Computed values

At the DFT-PBEsol level, nitrogen-doped polar orthorhombic HfO$_2$ (space group Pca2_1), N on 3.12% of anion sites, compensating V_O on 1.56% of O sites ((111) film at -2% biaxial strain, Hf32O61N2 cell, uniform polarization reversal through the tetragonal structure) (remark: not checked against measurements; the tetragonal structure is distorted) shows an energy barrier to polarisation reversal, ΔE$_b$ of 56.5 meV per formula unit, an energy difference between the reversed and initial states at fixed dopant positions of 27.6 meV per formula unit and a ferroelectric polarization P$_s$ along c, half of the total reversal 2P_s of 53.2 μC/cm².
At the DFT-HSE06 level, a Si vacancy near the interface of SiO$_2$ on the (1$\bar{1}$00) face of 4H-SiC (1.1 Å into the 4H-SiC from interface 2, at a site bonded to 3 C + 1 O) (remark: one site in one model; a metastable level; includes a wider rearrangement of the stack; its rebonding leaves an atom further out short of a bond; a broken-symmetry spin state; this method missed its lab check) shows an E$_{vert}$(-1 → -2) − E$_V$ in 4H-SiC of 2.62 eV, a relaxation energy after the vertical transition from charge -1 to -2 of 0.35 eV, an E$_{vert}$(-2 → -1) − E$_V$ in 4H-SiC of 1.80 eV, a relaxation energy after the vertical transition from charge -2 to -1 of 0.47 eV and a configuration coordinate displacement ΔQ for the -1/-2 transition of 1.2 amu^½ Å.
At the ωB97X-D3(BJ) level, the vapor-phase protonolysis (η⁵-C5H5)Ta(CO)4 + CH$_3$OH → Ta(CH$_3$O)(CO)$_4$ + CpH shows a distance between the newly bonded Ta and O atoms in the first product of 1.90 Å, a MBO(Ta–O) for the new bond in the first product of 1.12, a net atomic charge of Ta in the first product by Hirshfeld partitioning of 0.37 e, a newly formed H–C bond distance in product 2 of 1.11 Å and a H-C Mayer BO (bond formed, product 2) of 0.92.
At the ωB97X-D3(BJ) level, the gas-phase conversion of Hf(OH)$_3$I to Hf(OH)$_4$ via protonolysis by H$_2$O with release of HI shows a length of the reacting Hf–I bond in the first reactant of 2.72 Å, a Mayer bond index for the Hf-I bond that reacts in the first reactant of 0.97, a Hirshfeld stockholder charge of the first reactant's hafnium atom of 0.78 e, a R_H–O (reacting bond in reactant 2) of 0.96 Å and a H–O Mayer bond order in the second reactant (reacting bond) of 1.00.
According to DFT-r2SCAN, solute Be atoms in dipalladium silicide (Pd$_2$Si) [P$\bar{6}$2m] (rich limits set by the pure elements or spontaneous vacancies, ignoring other compounds) (remark: not checked against measurements) has an activation energy for interstitial diffusion at equilibrium under Pd-rich conditions, referenced to the most stable site of 2.89 eV and an activation energy for interstitial diffusion at equilibrium under Si-rich conditions, referenced to the most stable site of 1.67 eV.
According to r2SCAN on HSE06 geometries, a complex of zirconium on the aluminum site and the hydrogen interstitial in corundum (aluminum(III) oxide) (charge +1, spin 1/2, about C1 symmetry, nucleus: O with 3 Al at 1.85 to 1.98 Å, 1 Zr at 2.01 Å and 1 H at 2.07 Å, 2.07 Å from the atom with the most spin, mean of 2 alike) (remark: this charge is never the stable one; in a test radical the isotropic part was over 25% off the all-electron value) has a ¹⁷O isotropic hyperfine coupling constant of -9.66 MHz and a ¹⁷O anisotropic hfi parameter (A∥ − a)/2 of -7.24 MHz.
At the DD-PBE0 on HSE06 geometries level, Fe on Ga's site next to interstitial Li in wurtzite GaN [P63mc] (charge +1, spin 5/2, about Cs symmetry, nucleus: Ga with 4 N at 1.94 to 1.95 Å, 3.19 Å from the atom with the most spin) (remark: the isotropic part lacks core polarization) shows an A$_{iso}$(⁶⁹Ga) of 5.41 MHz and a dipolar hyperfine coupling T(⁶⁹Ga) (A∥ = A$_{iso}$ + 2T) of 1.15 MHz.
At the DD-PBE0 on HSE06 geometries level, Si on Hf's site next to Ta on Hf's site in HfO2 [Pca21] (charge -2, spin 1/2, about C1 symmetry, nucleus: Si with 3 O at 1.75 to 1.83 Å, part of the defect, 3.6 Å from the atom with the most spin) (remark: the electron may be partly the host's own) shows a spin density integrated over the atom's Voronoi cell of 0.001 electrons.
According to DFT-HSE06, a complex of nitrogen on the oxygen site and nitrogen on the oxygen site in rutile tin(IV) oxide [P4$_2$/mnm] (charge 0, spin 1, about C2h symmetry, nucleus: O with 3 Sn at 2.04 to 2.08 Å, 2.66 Å from the atom with the most spin, mean of 2 alike) has a smallest-magnitude principal value of the ¹⁷O hyperfine tensor of 1.68 MHz, an oxygen-17 hyperfine interaction tensor eigenvalue with the middle absolute value of 3.21 MHz, a principal component of A(¹⁷O) with the largest absolute value of 3.69 MHz and a core-polarisation term of the isotropic ¹⁷O HFCC of 0.07 MHz.
According to HSE06 on r2SCAN geometries, a Ga atom (neighbours O at 1.84, 1.87, 1.87, 1.87 and 2.25 Å; nearest metal Ga at 2.90 Å; 5.66 Å from the defect) at an O vacancy holding one H (charge 0; as H on metal; the missing O was bonded to 4 Ga; nearest metals Ga at 1.9 Å, Ga at 2.1 Å, Ga at 2.5 Å, Ga at 2.5 Å and Ga at 2.6 Å) in amorphous In-Ga oxide (In:Ga = 1:5) (remark: not checked against measurements; a learned potential made the glass; it may ionize in a larger cell; this method's Ga and In couplings were 30 to 70% too small in two measured radicals; the isotropic part lacks core polarization; this form is never the stable one in HSE06) has an isotropic component of the ⁶⁹Ga hyperfine coupling tensor of 108 MHz, a principal hyperfine parameter A$_{ii}$(⁶⁹Ga), smallest by absolute value of 105 MHz, an intermediate-magnitude principal component of the gallium-69 hyperfine interaction of 105 MHz and a principal value of A(⁶⁹Ga) with the largest magnitude of 115 MHz.
According to r2SCAN+rVV10, an isolated slab with 6 metal-atom layers built from bulk antipolar Pbca ZrO$_2$ in the (001) orientation (indexed on a 10.1 × 5.3 × 5.1 Å cell, bare, doped with 1 Al for Zr and 1 interstitial H per 53 Å² cell, dopants in the outermost cation layer) (remark: not checked against measurements; the k-mesh can miss a band edge) has an ionisation potential of the dopant-side surface of 6.92 eV, a far-side ionization potential (IP) of 6.91 eV, a surface electron affinity on the side of the slab closer to the dopants of 3.11 eV, an electron affinity (EA) at the face farther from the dopants of 3.11 eV and a computed energy band gap (counting any surface states) of 3.80 eV.
According to PBEsol on r2SCAN geometries, lanthanum diffusion via vacancies in titanium (Ti) [P6$_3$/mmc] (on Ti's site, paired with a vacancy of Ti) (remark: not checked against measurements) has a migration barrier within the (001) plane of 1.19 eV, an upper-bound activation energy for migration in three dimensions of 1.24 eV, a peak energy of the highest impurity–vacancy exchange step, measured from the most strongly bound impurity–vacancy pair of 1.19 eV and a binding energy of the solute–vacancy pair (positive values mean binding) of 1.11 eV.
At the r2SCAN on r2SCAN+rVV10 geometries level, a Br atom (bonded to H, and to 2 W of the surface) of intact adsorbed HBr on bare W(110) (coverage 0.88 per nm²) (remark: at best metastable, as a reacted form is lower) shows a Bader charge on Br in the ground state of -0.19 e, a Bader charge on Br in the core-hole state, including the charge of the hole of 0.10 e and a number of electrons gained by the adsorbate on core-hole formation from Bader analysis, which overestimates the charge transfer of 0.76.
At the DFT-HSE06 level, S on N's site next to S on N's site in wurtzite AlN [P63mc] (charge -1, spin 1/2, about Cs symmetry, nucleus: Al with 3 N at 1.89 to 1.90 Å and 1 S at 2.25 Å, with the most spin) (remark: the isotropic part lacks core polarization) shows an isotropic ²⁷Al HFCC of 294 MHz and a b(²⁷Al) = (A$_∥$ − A$_{iso}$)/2 of 30.8 MHz.
At the DFT-HSE06 level, a complex of substitutional silicon and the oxygen interstitial in alpha-germanium (in its lowest form at each charge) shows a V$_{rel}$ (q = 0) of 11.2 Å³, a lowest (most negative or least positive) strain derivative of the formation energy among defect orientations, (001) biaxial tension, q = 0 of -69 meV/%, a maximum dE_f/dε over defect orientations for biaxial tensile strain in the (001) plane, charge state 0 of -64 meV/%, a lowest slope of formation energy vs. tensile strain among defect orientations, uniaxial stress along [110], charge 0 of -79 meV/% and a strain sensitivity of the defect formation energy under [110] uniaxial tensile stress, signed maximum over orientations (q = 0) of 11 meV/%.
At the one-shot HSE06 on r2SCAN+rVV10 orbitals and geometries level, a Pca2_1 Hf$_{0.5}$Zr$_{0.5}$O$_2$ (100) slab in vacuum (6 cation layers) (polar axis c, Hf and Zr in alternate planes, 1×2 cell, bare, doped with 1 La for Hf and 1 F for O per 51 Å² cell, dopants in the outermost cation layer at the face with the lower vacuum level before doping) (remark: not checked against measurements; the doped film is only metastable) shows a La doping energy relative to hexagonal La$_2$O$_3$ and HF as reactants and monoclinic HfO$_2$ and H$_2$O as products of -2.426 eV per La.
According to r2SCAN ΔSCF on r2SCAN+rVV10 geometries, a C atom (in C7H8OSi; bonded to H and 2 C; one of 5 alike) of the adsorbed product of the step O-H* + O-SiPh(OMe)2* → (O)2SiPh(OMe)* + MeOH (earlier: SiPh(OMe)3 binds at O-H and loses OMe as MeOH) on amorphous SiO$_2$ bearing 4.1 OH groups per square nanometer (coverage 0.69 per nm²) (remark: not checked against measurements; one small patch, and a learned potential made the glass; the surface is metastable, as it has a lower form; the product may have lower forms) has a core-level C 1s binding-energy shift (relative to C bonded to H and 2 C in gaseous SiPh(OMe)3, a mean over 2 such atoms) of 0.20 eV, an initial-state part of the C 1s shift (relative to C bonded to H and 2 C in gaseous SiPh(OMe)3, a mean over 2 such atoms) of 0.70 eV and a final-state (screening) part of the C 1s shift (relative to C bonded to H and 2 C in gaseous SiPh(OMe)3, a mean over 2 such atoms) of -0.50 eV.
At the r2SCAN ΔSCF on r2SCAN+rVV10 geometries level, a Cl atom (bonded to Nb, and to Ir of the surface; one of 2 alike) of intact adsorbed NbCl5 on (2×2)-O_fcc/Ir(111) at θ_O = 0.25 (coverage 0.98 per nm²) (remark: not checked against measurements; partly dissociated, with a bond stretched by over 18%; at best metastable, as a reacted form is lower; a bond of the surface opens) shows a ΔE$_B$(Cl 2p3/2) + Φ(adsorbate-free surface), relative to the average over 5 Cl bonded to Nb in gaseous NbCl$_5$ of -2.38 eV, an initial-state part of the Cl 2p3/2 shift (relative to Cl bonded to Nb in gaseous NbCl5, a mean over 5 such atoms, after adding the adsorbate-free surface's work function) of -0.13 eV and a final-state (screening) part of the Cl 2p3/2 shift (relative to Cl bonded to Nb in gaseous NbCl5, a mean over 5 such atoms, after adding the adsorbate-free surface's work function) of -2.25 eV.
According to harmonic transition-state theory on optB88-vdW//rev-vdW-DF2, the reaction AlH(CH3)2* → AlH(CH3)* + CH3* on Al/Rh-terminated RhAl(110) precovered with 11.9 F per nm² (1.01 nm² cell) (remark: the same calculation in rev-vdW-DF2 missed its lab check on clean surfaces' barriers; the layer has a lower arrangement that the search missed; the surface itself rearranges; may include a further rebuilding of the surface; may be too fast, as any rise to the separated fragments isn't counted) has a log10 of the reactive sticking coefficient at 300 °C, neglecting site blocking by the layer of 0.0.
At the r2SCAN on r2SCAN+rVV10 geometries level, a Pca2_1 ZrO$_2$ (100) slab in vacuum (6 cation layers) (polar axis c, 1×2 cell, bare, doped with 2 Lu for Zr and 1 O vacancy per 51 Å² cell, dopants in the outermost cation layer) (remark: the same calculation in r2SCAN+rVV10 missed its lab check; the doped film is only metastable; the doped film is only metastable with the dopants in the middle; includes a rearrangement of a face with the dopants in the middle) shows a Lu segregation energy relative to the film center, negative when favorable of -0.236 eV per Lu.
At the TASK level, interstitial O near the interface of SiO2 on GaN(1-100) (0.7 Å into the amorphous SiO2 from interface 1, bonded to 2 Ga + 1 Si at charge +2, bonded to 1 Ga + 1 Si at charge -2) (remark: one site in one model; includes a wider rearrangement of the stack; the defect moves or rebonds away from this site; the same calculation in HSE06 missed its lab check) shows a U_eff (q = +1) of 0.03 eV and a U_eff (q = 0) of 1.42 eV.
At the ωB97X-D3(BJ) level, the reactant complex (RC) of the protolysis Sn(CH$_3$O)(CH$_3$)$_3$(g) + CH$_3$OH(g) → Sn(CH$_3$O)$_2$(CH$_3$)$_2$(g) + CH$_4$(g) (singlet) shows a Sn–C distance (bond broken in the reaction) of 2.12 Å, a MBO of the Sn–C bond that breaks in the reaction of 1.07, a H–O distance (bond broken in the reaction) of 0.98 Å, a MBO of the H–O bond that breaks in the reaction of 0.92, a Sn-O bond distance (bond that forms during the reaction) of 3.30 Å and a Sn-O MBO (bond formed on reaction) of 0.07.
According to RPBE on rescaled r2SCAN geometries, a freestanding 0.68-nm-thick (112)-oriented thin film of niobium monoarsenide (NbAs) [I4$_1$md] (6 atomic layers, unlike faces with the top one Nb-terminated, with 3.2 H atoms/nm² adsorbed in an ordered layer on the top face, 300 K, current along [1-10]) (remark: not checked against measurements; functionals differ widely on its moments; very sensitive to the Fermi level) has a ballistic conductance per unit width G/W of 0.976 G₀/nm, an area-specific ballistic conductance G$_{bal}$/A of 0.110 ×10¹⁵ S/m², a ballistic conductance per area normalized to the bulk value of 1.83, a σ/σ$_{bulk}$ (same constant τ) of 0.465, a majority-spin fraction of the ballistic conductance of 55 % and a ballistic conductance normalised by that of the bare film for the same transport direction of 1.16.
At the DFT-HSE06 level, O-vacancy defect near the interface between HfO$_2$ and GaN(0001) (0.8 Å into the amorphous HfO2 from interface 1, the Ga face, (0001), of GaN against HfO2, at a site bonded to 1 Ga + 2 Hf) (remark: one site in one model; shallow levels aren't counted; includes a wider rearrangement of the stack; a lower structure may be missing) shows a stable charge state q at E$_F$ = E$_V$ (GaN) of 2 e and a favored charge state under n-type-limit conditions, E$_F$ = E$_C$ of GaN of 0.00 e.
According to HISS + one-dimensional multiphonon theory with HSE06 coupling, a complex of substitutional indium and substitutional tellurium in diamond cubic elemental silicon (net spin 0 μB at charge +1 and 1 μB at charge 0) (remark: depends on the cell's size; from an extrapolated curve; near or past the s-wave limit, so it only shows fast capture; such values missed their lab check badly, and real capture can be far faster) has a direct multiphonon electron capture cross-section at 300 K, charge state +1 of 3.2e-13 cm².
At the HSE06 on r2SCAN geometries level, a Zn atom (bonded to 4 O at 1.90 to 2.11 Å) in amorphous InZnO_x (In/Zn = 5/1) (defect-free, quenched sample 6) (remark: such values missed their lab check; a learned potential made the glass) shows a ⁶⁷Zn quadrupole coupling constant (C_Q) of 23.1 MHz.
At the r2SCAN on r2SCAN+rVV10 geometries level, an O atom (bonded to H and C) of intact adsorbed HCOOH on bare Cu2O(111) (coverage 0.81 per nm²) (remark: another termination may be more stable; the surface is metastable, as it has a lower form; partly dissociated, with a bond stretched by over 18%; includes a rearrangement of the slab; less sure, as electrons probably drifted into a level that the hole pulls down) shows a Bader charge on O in the core-hole state, including the charge of the hole of -0.70 e and a number of electrons gained by the adsorbate on core-hole formation from Bader analysis, which overestimates the charge transfer of 0.29.
At the r2SCAN+rVV10 level, Sc,H-codoped monoclinic ZrO$_2$ (P21/c) with Sc on 6.25% of cation sites and H on 3.12% of anion sites (stress-free, one quasi-random Zr30Sc2O62H2 cell) (remark: not checked against measurements) shows a computed energy band gap (counting any defect levels) of 4.26 eV.
At the DFT-r2SCAN level, Si on Ga's site with added H near the interface of Al2O3 on GaN(0001) (3.5 Å into the GaN from interface 1, the Ga face, (0001), of GaN against Al2O3) (remark: one site in one model; shallow levels aren't counted; the passivant doesn't stay bonded at the defect; its depth differs with its charge) shows a stable charge state q at E$_F$ = E$_V$ (GaN) of 2 e and a favored charge state under n-type-limit conditions, E$_F$ = E$_C$ of GaN of 0.00 e.
According to LDA on r2SCAN+rVV10 geometries, a shorted capacitor of tetragonal (P4mm) PbZr0.5Ti0.5O3 (001) between Ni(001) electrodes (16 cation planes thick, ending in (Zr,Ti)O2 below and PbO above, ordered alloy, fcc Ni strained to fit the film, single domain, polarized toward the top interface) (remark: the same calculation in HSE06 missed its lab check) has an n-type SBH (polarization away from the interface) of 1.25 eV, an electron Schottky barrier height with polarization pointing toward the interface of 0.82 eV, a p-type Schottky barrier with polarisation pointing away from the interface of 1.09 eV and a depth of the valence-band maximum below the electrode Fermi level (P toward the interface) of 1.52 eV.
According to RPBE-D3(0) on r2SCAN+rVV10 geometries, one B atom on a free-standing trigonal-prismatic (1H) WS$_2$ monolayer with one missing S in each face at the closest possible spacing (remark: r2SCAN+rVV10 missed the one such barrier measured; bonds of the sheet break open; partly strain, at r2SCAN+rVV10's lattice constant) has an E(TS) − E(sheet) − E(free atom) for passage through the sheet of -4.29 eV and an energy at the highest point of the path through the sheet, relative to an adatom on the pristine sheet of -2.26 eV.
According to optB88-vdW//rev-vdW-DF2, the reaction SiH4* → SiH3* + H* on Si-terminated MnP-type RhSi(011) (axes b < a < c) precovered with 4.4 PF3 per nm² (1.58 nm² cell) (remark: the same calculation in rev-vdW-DF2 missed its lab check on clean surfaces' barriers; no saddle was found on the path) has a peak energy of the proposed pathway relative to the adsorbed products at infinite separation of 0.37 eV.